{"formula": "epsilon-Ti2N", "sg": "P42/mnm", "case": "neutral oxygen interstitial defect (O_i), periodic cell with 24 atoms", "xc": "WC", "density of states within about 0.4 eV of the Fermi energy [states/eV per atom]": 0.526}
{"formula": "cubic Co4MoTa", "sg": "F-43m", "case": "substitutional niobium impurity at the tantalum site (Nb_Ta), 1 out of 4", "xc": "DFT (PBEsol)", "density of states within about 0.4 eV of the Fermi energy [states/eV per atom]": 1.630}
{"formula": "TaMoS4", "sg": "P-6m2", "case": "Y substituting for Ta, 1 in 4", "xc": "PBE+D3(BJ)", "density of states within about 0.4 eV of the Fermi energy [states/eV per atom]": 0.251}
{"formula": "CoAuSi2", "sg": "Pmn21", "case": "neutral Si-on-Au antisite, 32-atom cell", "xc": "r2SCAN meta-GGA", "density of states within about 0.4 eV of the Fermi energy [states/eV per atom]": 0.374}
{"formula": "orthorhombic Ti4Zr3N7", "sg": "Immm", "xc": "LAK", "density of states within about 0.4 eV of the Fermi energy [states/eV per atom]": 0.393}
{"formula": "PbSiGe2", "sg": "R3m", "case": "neutral Pb vacancy, 28-atom cell", "xc": "MS2", "density of states within about 0.4 eV of the Fermi energy [states/eV per atom]": 0.252}
{"formula": "tetragonal Cd3CaGe", "sg": "P4/nmm", "xc": "DFT (PBEsol)", "density of states within about 0.4 eV of the Fermi energy [states/eV per atom]": 0.401}
{"formula": "orthorhombic Nb2TaHfN4", "sg": "Pmm2", "case": "neutral antisite niobium on the hafnium sublattice (Nb_Hf), periodic cell with 32 atoms", "xc": "DFT (PBEsol)", "density of states within about 0.4 eV of the Fermi energy [states/eV per atom]": 0.269}